Computed values

Q: What does DFT (r2SCAN) give for Co2PdNi2 (space group R-3m)?
A: The magnetic moment per atom is 1.12 μ_B/atom.

Task: estimate the DFT-PBEsol result for AgAlCuNi (space group F-43m).
Answer: D(E) averaged from about 0.2 eV below to about 0.2 eV above E_F 0.414 states/eV per atom, Fermi velocity averaged over the Fermi surface 8.143 10⁵ m/s, G_H 28.60 GPa, E_VRH 80.80 GPa, elastic modulus C11 156.9 GPa and elastic modulus C12 153.2 GPa

Q: What does DFT (LDA) give for Ni2Cu3 (space group C2/m) (+2.4% biaxial strain in the (001) plane) (remark: doubtful)?
A: The D(E) averaged from about 0.2 eV below to about 0.2 eV above E_F is 0.801 states/eV per atom.

Task: estimate the DFT (LDA) result for a two-dimensional structure of O6SSn3.
Answer: m_e* 0.58 m0